TaTi3Si2Ge2 (Pmm2), Zr atom occupying a Ta lattice site, 1 in 4 by rev-vdW-DF2 (remark: doubtful: it includes the strain energy of another functional's geometry) => energy of substitution -0.81 eV
Zn5STe4 (Cm), Cl atom occupying a Te lattice site (site 2 of 2), 1 in 12 by PET-MAD-S 1.6+D3(BJ) (machine-learned potential) => energy of substitution -0.10 eV
Zn3S2Se (P3m1), Cl substituting for Se, 1 in 4 by PET-OMat-S (machine-learned potential) => energy of substitution 0.51 eV
InSb2O4Br (P4/mmm), I atom occupying a Br lattice site, 1 in 4 by PBEsol => energy of substitution 0.57 eV
SrIrRh2Ga4 (R-3m), Ba atom occupying a Sr lattice site, 1 in 4 by LDA (remark: doubtful: it includes the strain energy of another functional's geometry) => energy of substitution 0.23 eV
ZrNbV4 (F-43m), Ti atom occupying a Zr lattice site, 1 in 4 by mBEEF (remark: doubtful: the cell may not be fully relaxed) => energy of substitution 0.01 eV
SiO2 (P6322), Au substituting for Si, 1 in 12 by PBEsol => energy of substitution 12.77 eV
1T-VS2, Sn atom occupying a S lattice site, 1 in 18 by TM (remark: doubtful: it includes the strain energy of another functional's geometry) => energy of substitution 1.46 eV
Sc2Ir3Rh3B4 (P2/m), Co atom occupying a Rh lattice site (site 1 of 3), 1 in 6 by HSE06 (remark: doubtful: it includes the strain energy of another functional's geometry) => energy of substitution 1.13 eV
Hf5ZrTi2N4 (P1), B atom occupying a N lattice site (next to 3 Hf, 2 Ti and 1 Zr), 1 in 12 by r2SCAN => energy of substitution 2.59 eV
delafossite AgAlO2 (R-3m), Cr substituting for Al, 1 in 16 by r2SCAN => energy of substitution 2.09 eV
3R-NbSe2 (R3m), Cl substituting for Se (site 1 of 2), 1 in 32 by LDA (remark: doubtful: it includes the strain energy of another functional's geometry) => energy of substitution -1.18 eV
antiperovskite Ca3TlN, Pb atom occupying a Ca lattice site, 1 in 24 by BEEF-vdW (remark: doubtful) => energy of substitution 1.10 eV
InGeGaTe3 (P3m1), Si substituting for Ga, 1 in 4 by PET-OMAD-S (machine-learned potential) => energy of substitution 0.73 eV
Pb4SSeTe2 (R-3m), As atom occupying a Se lattice site, 1 in 4 by HSE06 (remark: doubtful) => energy of substitution 1.80 eV
GeBiTe3 (P-1), Ga atom occupying a Ge lattice site, 1 in 6 by GAM (remark: doubtful: it includes the strain energy of another functional's geometry) => energy of substitution -1.13 eV
Zr2CoZn (P4/mmm), Ti atom occupying a Zr lattice site, 1 in 16 by MACE-MPA-0 (machine-learned potential) => energy of substitution -0.17 eV
Ta2CoAl3 (R-3m), Hf atom occupying a Ta lattice site, 1 in 8 by vdW-DF3-opt2 => energy of substitution -0.13 eV
Cs2SnBr2Cl4 (I4/mmm), Se substituting for Br, 1 in 8 by r2SCAN+D3(BJ) (remark: doubtful: it includes the strain energy of another functional's geometry) => energy of substitution 2.66 eV
Fe9CoPt2 (P4/mmm), Al atom occupying a Fe lattice site (site 1 of 4), 1 in 18 by PET-OMat-S (machine-learned potential) => energy of substitution -1.15 eV
Cr3Si-type Mo3Sn, Al atom occupying a Mo lattice site, 1 in 24 by r2SCAN => energy of substitution 0.43 eV
Ca2AgTeO6 (P1), F substituting for O (site 4 of 6), 1 in 18 by r2SCAN (remark: doubtful: it includes the strain energy of another functional's geometry) => energy of substitution -1.99 eV
ScInSe2 (R3m), Br atom occupying a Se lattice site (site 2 of 2), 1 in 14 by LAK (remark: doubtful: it includes the strain energy of another functional's geometry) => energy of substitution -0.73 eV
CuAl5 (P-3m1), Mn atom occupying a Cu lattice site, 1 in 4 by r2SCAN => energy of substitution -0.18 eV
Bi2STeI2, Se substituting for I (site 2 of 2) in a sheet, 1 in 12 by HSE06 (remark: doubtful: it includes the strain energy of another functional's geometry) => energy of substitution 1.53 eV
Bi2Te3-type In2Te3 (R-3m), Ti substituting for In, 1 in 14 by r2SCAN (remark: doubtful: it includes the strain energy of another functional's geometry) => energy of substitution -1.25 eV
Ba4Ru3O10 (Cmce), Cl atom occupying an O lattice site (site 1 of 4), 1 in 20 by PBEsol (remark: doubtful) => energy of substitution 1.71 eV
LaLuCu2O2Se2 (P4mm), F atom occupying an O lattice site, 1 in 8 by HSE06 (remark: doubtful: it includes the strain energy of another functional's geometry) => energy of substitution 1.14 eV
Ta2Mo2SSe7 (Pm), Te atom occupying a Se lattice site (site 4 of 7), 1 in 14 by optB88-vdW (remark: doubtful: it includes the strain energy of another functional's geometry) => energy of substitution 0.88 eV
D022 VAl3 (I4/mmm), Rh substituting for Al (site 2 of 2), 1 in 27 by SevenNet-0 (machine-learned potential) => energy of substitution -1.77 eV
HfNb2Mo3N6 (P312), Ta atom occupying a Nb lattice site (site 2 of 2), 1 in 6 by SevenNet-l3i5 (machine-learned potential) => energy of substitution -0.12 eV
HfTiSe3Te (P2_1/m), Sb atom occupying a Ti lattice site, 1 in 4 by r2SCAN (remark: doubtful: it includes the strain energy of another functional's geometry) => energy of substitution 3.04 eV